optB86b-vdW run on LaNi4Si [Cmmm] finished: density of states within about 0.4 eV of the Fermi level = 0.615 states/eV per atom
HSE run on Sr₂Bi₂O₅ [P2₁/c], neutral vacancy on the O sublattice (V_O) (site 2 of 3), 36 atoms per supercell, pure elements as reference (remark: doubtful: it includes the strain energy of another functional's geometry) finished: defect formation energy = 3.37 eV
r²SCAN+SOC run on V₃B₂ [P4/mbm], In incorporated on the vanadium sublattice (In_V) (6-fold site), on 1 of 18 sublattice sites finished: density of states within about 0.4 eV of the Fermi level = 0.415 states/eV per atom
GGA-PBEsol run on YbRu₂Ge₂ [I4/mmm], (100) face, thickness t = 4.2 Å finished: work function = 4.37 eV